Simulation summary

Calculations on neutral V$_\text{Pb}$ (next to 2 Se and 4 Te) in Pb$_3$SeSn$_3$Te$_5$ (P2/m, no. 10) (24-atom cell) with HSE yield a calculated widest gap near the Fermi level of 0.402 eV and a calculated gap between filled and empty levels of 0.000 eV.
Calculations on a neutral Cl vacancy (site 2 of 3) in TaCl4 (C2/m) (40-atom cell) with rVV10 (remark: doubtful: the moment doesn't fit the electron count, so bands are partly filled on this k-mesh) yield a calculated widest gap near the Fermi level of 0.934 eV and a calculated gap between filled and empty levels of 0.000 eV.
With GGA-PBEsol, we obtain for neutral O$_\text{i}$ in Ag$_{14}$GaGe (Amm2, no. 38) (32-atom cell, from the pure elements) a formation energy of -0.88 eV.
Calculations on HfNb$_2$O$_8$Ta (Pmmm, no. 47) with SevenNet-0 (machine-learned potential) yield a bulk modulus of 206 GPa.
Calculations on the (100) surface of BrCl$_5$PtTl$_2$ (I4mm, no. 107) (13.8 Å film) with HSE yield an ionization energy of 7.70 eV.
With RS-DDH, we obtain for Se$_\text{S}$ (site 3 of 3) in Cd$_3$S$_2$Te (Fdd2, no. 43) (1 in 8) a calculated widest gap near the Fermi level of 1.754 eV and a calculated gap between filled and empty levels of 1.754 eV.
With GGA-PBEsol, we obtain for neutral Sc$_\text{Zn}$ in NbSc$_2$Zn (P4/mmm, no. 123) (32-atom cell, from the pure elements) a formation energy of 1.80 eV.
With HSE, we obtain for NbO$_4$Yb (I4$_1$/amd, no. 141) a lattice constant a of 7.113 Å, a lattice constant c of 6.587 Å, a density of 6.575 g/cm³, a mean distance to the nearest neighbour of 1.895 Å and a mean distance from Nb to its 4 nearest neighbours of 1.830 Å.
With GGA-PBEsol, we obtain for the (111) surface of Zr3Sn (Pm-3m) (10.2 Å film) a surface energy of 1.50 J/m².
Calculations on Pt$_4$Se$_5$Te$_5$Ti (P3m1, no. 156) with MVS yield a density of states within about 0.4 eV of the Fermi level of 0.366 states/eV per atom, a spin polarisation near the Fermi level of 17.87 % and a largest spin moment on one atom of 0.212 μB.
With HSE, we obtain for neutral B$_\text{Pd}$ (13-fold site) in B$_2$CaPd$_8$Y (P-31m, no. 162) (36-atom cell) a density of states within about 0.4 eV of the Fermi level of 0.251 states/eV per atom.
With SevenNet-0 (machine-learned potential), we obtain for Al$_3$RhRu$_3$Ti (P4mm, no. 99) a volume of 13.9 Å³ per atom.